Simulation summary

Pt₂NiGe₂ in P4/mbm, tetragonal, at 5 GPa | r²SCAN | calculated band gap 0.00 eV
AlGaS2 in Cm, on the lattice of AlGaSe2 | r²SCAN0 | calculated band gap 3.33 eV